{"compound": "Ti3MgLa2Sr2O12", "space_group": "#1", "method": "r2SCAN shifted to the HSE06 gap", "static index of refraction (electronic only)": 2.17, "electronic contribution to the dielectric constant": 4.69, "index of refraction at 589 nm": 2.23, "Δn(λ → ∞)": 0.024, "refractive-index anisotropy at 589 nm": 0.025, "Abbe number (ν_d)": 24}
{"compound": "CoSn2O5", "space_group": "Cmcm", "method": "r2SCAN+U shifted to the HSE06 gap", "static index of refraction (electronic only)": 1.92, "electronic contribution to the dielectric constant": 3.69, "index of refraction at 589 nm": 1.97, "Δn(λ → ∞)": 0.061, "refractive-index anisotropy at 589 nm": 0.069, "energy at which direct absorption first reaches 1 per micrometre [eV]": 3.45}
{"compound": "GaYRb2Si4O12", "space_group": "#15", "method": "r2SCAN shifted to the HSE06 gap", "static index of refraction (electronic only)": 1.58, "electronic contribution to the dielectric constant": 2.49, "index of refraction at 589 nm": 1.59, "Δn(λ → ∞)": 0.010, "refractive-index anisotropy at 589 nm": 0.010, "Abbe number (ν_d)": 69}
{"compound": "CeCs2F6", "space_group": "#164", "method": "r2SCAN shifted to the HSE06 gap", "static index of refraction (electronic only)": 1.54, "electronic contribution to the dielectric constant": 2.37, "index of refraction at 589 nm": 1.55, "Δn(λ → ∞)": 0.029, "refractive-index anisotropy at 589 nm": 0.031, "Abbe number (ν_d)": 55}
{"compound": "Ir3V2MgSb3", "space_group": "#9", "method": "r2SCAN shifted to the HSE06 gap", "static index of refraction (electronic only)": 4.20, "electronic contribution to the dielectric constant": 17.7, "index of refraction at 589 nm": 5.59, "Δn(λ → ∞)": 0.039, "refractive-index anisotropy at 589 nm": 0.306, "energy at which direct absorption first reaches 1 per micrometre [eV]": 1.45}
{"compound": "RuOF3", "space_group": "P212121", "method": "r2SCAN shifted to the HSE06 gap", "static index of refraction (electronic only)": 2.53, "electronic contribution to the dielectric constant": 6.40, "index of refraction at 589 nm": 2.96, "Δn(λ → ∞)": 0.681, "refractive-index anisotropy at 589 nm": 1.145, "energy at which direct absorption first reaches 1 per micrometre [eV]": 2.46}
{"compound": "MoSn2F8", "space_group": "#2", "method": "r2SCAN+U+rVV10 shifted to the HSE06 gap", "static index of refraction (electronic only)": 1.81, "electronic contribution to the dielectric constant": 3.27, "index of refraction at 589 nm": 1.87, "Δn(λ → ∞)": 0.111, "refractive-index anisotropy at 589 nm": 0.144, "energy at which direct absorption first reaches 1 per micrometre [eV]": 2.41}
{"compound": "Ta2AlO6", "space_group": "#136", "method": "r2SCAN shifted to the HSE06 gap", "static index of refraction (electronic only)": 2.41, "electronic contribution to the dielectric constant": 5.83, "index of refraction at 589 nm": 1.90, "Δn(λ → ∞)": 0.611, "refractive-index anisotropy at 589 nm": 0.131, "energy at which direct absorption first reaches 1 per micrometre [eV]": 1.54}
{"compound": "C4H4Br2CuN8O6", "space_group": "#14", "method": "r2SCAN+rVV10 shifted to the HSE06 gap", "static index of refraction (electronic only)": 1.80, "electronic contribution to the dielectric constant": 3.24, "index of refraction at 589 nm": 1.84, "Δn(λ → ∞)": 0.175, "refractive-index anisotropy at 589 nm": 0.185, "Abbe number (ν_d)": 31}
{"compound": "Ba2SrBi6Ta6O27", "space_group": "Immm", "method": "r2SCAN shifted to the HSE06 gap", "static index of refraction (electronic only)": 2.25, "electronic contribution to the dielectric constant": 5.06, "index of refraction at 589 nm": 2.32, "Δn(λ → ∞)": 0.051, "refractive-index anisotropy at 589 nm": 0.055, "Abbe number (ν_d)": 26}
{"compound": "IrPuH3", "space_group": "#2", "method": "r2SCAN shifted to the HSE06 gap", "static index of refraction (electronic only)": 4.48, "electronic contribution to the dielectric constant": 20.1, "index of refraction at 589 nm": 4.25, "Δn(λ → ∞)": 0.965, "refractive-index anisotropy at 589 nm": 1.561, "energy at which direct absorption first reaches 1 per micrometre [eV]": 0.83}
{"compound": "Cs2PbMgBr6", "space_group": "Fm-3m", "method": "r2SCAN shifted to the HSE06 gap + SOC", "static index of refraction (electronic only)": 1.93, "electronic contribution to the dielectric constant": 3.71, "index of refraction at 589 nm": 2.01, "Abbe number (ν_d)": 15, "energy at which direct absorption first reaches 1 per micrometre [eV]": 3.73, "calculated E_onset − E_g [eV]": 0.30}
{"compound": "Li5NaCl6", "space_group": "#12", "method": "r2SCAN shifted to the HSE06 gap", "static index of refraction (electronic only)": 1.68, "electronic contribution to the dielectric constant": 2.84, "index of refraction at 589 nm": 1.70, "Δn(λ → ∞)": 0.000, "refractive-index anisotropy at 589 nm": 0.000, "Abbe number (ν_d)": 51}
{"compound": "CH3N5", "space_group": "#19", "method": "r2SCAN+rVV10 shifted to the HSE06 gap", "static index of refraction (electronic only)": 1.73, "electronic contribution to the dielectric constant": 3.01, "index of refraction at 589 nm": 1.76, "Δn(λ → ∞)": 0.278, "refractive-index anisotropy at 589 nm": 0.293, "Abbe number (ν_d)": 38}
{"compound": "CdLaKBr6", "space_group": "#163", "method": "r2SCAN+rVV10 shifted to the HSE06 gap", "static index of refraction (electronic only)": 1.81, "electronic contribution to the dielectric constant": 3.26, "index of refraction at 589 nm": 1.85, "Δn(λ → ∞)": 0.025, "refractive-index anisotropy at 589 nm": 0.030, "Abbe number (ν_d)": 27}
{"compound": "RbICl4", "space_group": "#140", "method": "r2SCAN+rVV10 shifted to the HSE06 gap", "static index of refraction (electronic only)": 1.96, "electronic contribution to the dielectric constant": 3.82, "index of refraction at 589 nm": 2.05, "Δn(λ → ∞)": 0.251, "refractive-index anisotropy at 589 nm": 0.301, "Abbe number (ν_d)": 13}
{"compound": "C8H12MnN10O2", "space_group": "#9", "method": "r2SCAN+rVV10 shifted to the HSE06 gap", "static index of refraction (electronic only)": 1.65, "electronic contribution to the dielectric constant": 2.73, "index of refraction at 589 nm": 1.67, "Δn(λ → ∞)": 0.196, "refractive-index anisotropy at 589 nm": 0.210, "Abbe number (ν_d)": 43}
{"compound": "K4TeO5", "space_group": "#79", "method": "r2SCAN shifted to the HSE06 gap", "static index of refraction (electronic only)": 1.67, "electronic contribution to the dielectric constant": 2.78, "index of refraction at 589 nm": 1.70, "Δn(λ → ∞)": 0.078, "refractive-index anisotropy at 589 nm": 0.090, "Abbe number (ν_d)": 33}
{"compound": "Ag2Al2GeS6", "space_group": "C2/m", "method": "r2SCAN shifted to the HSE06 gap", "static index of refraction (electronic only)": 2.53, "electronic contribution to the dielectric constant": 6.39, "index of refraction at 589 nm": 2.70, "Δn(λ → ∞)": 0.064, "refractive-index anisotropy at 589 nm": 0.055, "energy at which direct absorption first reaches 1 per micrometre [eV]": 2.48}
{"compound": "InBa3P3", "space_group": "#64", "method": "r2SCAN+rVV10 shifted to the HSE06 gap", "static index of refraction (electronic only)": 2.83, "electronic contribution to the dielectric constant": 8.03, "index of refraction at 589 nm": 3.37, "Δn(λ → ∞)": 0.093, "refractive-index anisotropy at 589 nm": 0.224, "energy at which direct absorption first reaches 1 per micrometre [eV]": 1.42}
{"compound": "Rb3LaSb2O8", "space_group": "P-3m1", "method": "r2SCAN shifted to the HSE06 gap", "static index of refraction (electronic only)": 1.73, "electronic contribution to the dielectric constant": 2.98, "index of refraction at 589 nm": 1.76, "Δn(λ → ∞)": 0.056, "refractive-index anisotropy at 589 nm": 0.059, "Abbe number (ν_d)": 36}
{"compound": "Al2Si2O9H4", "space_group": "#9", "method": "r2SCAN+rVV10 shifted to the HSE06 gap", "static index of refraction (electronic only)": 1.55, "electronic contribution to the dielectric constant": 2.40, "index of refraction at 589 nm": 1.56, "Δn(λ → ∞)": 0.032, "refractive-index anisotropy at 589 nm": 0.032, "Abbe number (ν_d)": 90, "observed": "refractive index 1.56 (dickite, at 589 nm, single listed value), size of the birefringence 0.006 (nacrite)"}
{"compound": "Ag2MgGeO4", "space_group": "I-4", "method": "r2SCAN shifted to the HSE06 gap", "static index of refraction (electronic only)": 1.93, "electronic contribution to the dielectric constant": 3.73, "index of refraction at 589 nm": 2.04, "Δn(λ → ∞)": 0.024, "refractive-index anisotropy at 589 nm": 0.001, "energy at which direct absorption first reaches 1 per micrometre [eV]": 2.24}
{"compound": "NdCeBr5", "space_group": "#11", "method": "r2SCAN+rVV10 shifted to the HSE06 gap", "static index of refraction (electronic only)": 2.40, "electronic contribution to the dielectric constant": 5.75, "index of refraction at 589 nm": 2.28, "Δn(λ → ∞)": 0.634, "refractive-index anisotropy at 589 nm": 0.282, "energy at which direct absorption first reaches 1 per micrometre [eV]": 1.17}
{"compound": "PaRbCs2O4", "space_group": "#10", "method": "r2SCAN shifted to the HSE06 gap", "static index of refraction (electronic only)": 1.84, "electronic contribution to the dielectric constant": 3.38, "index of refraction at 589 nm": 1.87, "Δn(λ → ∞)": 0.087, "refractive-index anisotropy at 589 nm": 0.093, "Abbe number (ν_d)": 34}
{"compound": "Ga2HgTe2S2", "space_group": "#5", "method": "r2SCAN+rVV10 shifted to the HSE06 gap", "static index of refraction (electronic only)": 2.81, "electronic contribution to the dielectric constant": 7.91, "index of refraction at 589 nm": 3.24, "Δn(λ → ∞)": 0.215, "refractive-index anisotropy at 589 nm": 0.341, "energy at which direct absorption first reaches 1 per micrometre [eV]": 1.88}
{"compound": "NpO2(IO3)", "space_group": "Pna21", "method": "r2SCAN shifted to the HSE06 gap", "static index of refraction (electronic only)": 1.90, "electronic contribution to the dielectric constant": 3.61, "index of refraction at 589 nm": 1.94, "Δn(λ → ∞)": 0.134, "refractive-index anisotropy at 589 nm": 0.143, "Abbe number (ν_d)": 35}
{"compound": "TlCsO", "space_group": "#12", "method": "r2SCAN+rVV10 shifted to the HSE06 gap", "static index of refraction (electronic only)": 2.21, "electronic contribution to the dielectric constant": 4.87, "index of refraction at 589 nm": 2.38, "Δn(λ → ∞)": 0.055, "refractive-index anisotropy at 589 nm": 0.066, "energy at which direct absorption first reaches 1 per micrometre [eV]": 2.66}
{"compound": "Al2SrO4", "space_group": "#178", "method": "r2SCAN shifted to the HSE06 gap", "static index of refraction (electronic only)": 1.63, "electronic contribution to the dielectric constant": 2.66, "index of refraction at 589 nm": 1.65, "Δn(λ → ∞)": 0.003, "refractive-index anisotropy at 589 nm": 0.002, "Abbe number (ν_d)": 60, "observed": "Al2SrO4 (P21): refractive index 1.663 (at 589 nm, greatest principal value)"}
{"compound": "Cs2NpCl4F2", "space_group": "C2/m", "method": "r2SCAN+rVV10 shifted to the HSE06 gap", "static index of refraction (electronic only)": 1.62, "electronic contribution to the dielectric constant": 2.63, "index of refraction at 589 nm": 1.64, "Δn(λ → ∞)": 0.052, "refractive-index anisotropy at 589 nm": 0.058, "Abbe number (ν_d)": 51}
{"compound": "PuAg2Rb2Se4", "space_group": "#12", "method": "r2SCAN+rVV10 shifted to the HSE06 gap", "static index of refraction (electronic only)": 2.73, "electronic contribution to the dielectric constant": 7.47, "index of refraction at 589 nm": 2.45, "Δn(λ → ∞)": 0.571, "refractive-index anisotropy at 589 nm": 0.130, "energy at which direct absorption first reaches 1 per micrometre [eV]": 1.14}
{"compound": "RhRb2F6", "space_group": "#164", "method": "r2SCAN shifted to the HSE06 gap", "static index of refraction (electronic only)": 1.62, "electronic contribution to the dielectric constant": 2.62, "index of refraction at 589 nm": 1.67, "Δn(λ → ∞)": 0.034, "refractive-index anisotropy at 589 nm": 0.065, "energy at which direct absorption first reaches 1 per micrometre [eV]": 2.39}